Calculated properties

Q: What does r2SCAN give for monoclinic Ta3Ge4Si2 (space group C2) (+0.75% [010]/[001] shear strain)?
A: The N(E) within ~0.2 eV of E_F is 0.360 states/eV per atom, the E(ε) − E(0) is 0.341 meV/atom and the shearing stress is 0.949 GPa.

Task: estimate the PBE result for Cr2MoN3 (space group Immm).
Answer: N(E) within ~0.2 eV of E_F 0.397 states/eV per atom, spin polarization P close to the Fermi level -7.22 % and largest on-site spin moment 2.481 Bohr magnetons

Task: estimate the SCAN result for beta-brass (ZnCu) (space group Pm-3m).
Answer: N(E) within ~0.2 eV of E_F 0.233 states/eV per atom and average Fermi velocity 13.41 10⁵ m/s

Task: estimate the WC result for trigonal Ge3C (space group P3m1).
Answer: N(E) within ~0.2 eV of E_F 0.152 states/eV per atom

Q: What does LAK give for orthorhombic WSi (tungsten silicide) (space group Cmmm)?
A: The N(E) within ~0.2 eV of E_F is 0.506 states/eV per atom.

Task: estimate the PBEsol result for a two-dimensional (2D) nanosheet of ReSTe (constrained to the NbSTe lattice).
Answer: N(E) within ~0.2 eV of E_F 1.141 states/eV per atom

Q: What does PBE give for Zr2VN (space group P63/mmc)?
A: The N(E) within ~0.2 eV of E_F is 0.970 states/eV per atom, the spin polarization P close to the Fermi level is 28.49 % and the largest on-site spin moment is 1.179 Bohr magnetons.

Task: estimate the r2SCAN result for trigonal PbSi3C2Ge2 (space group P3m1).
Answer: N(E) within ~0.2 eV of E_F 0.192 states/eV per atom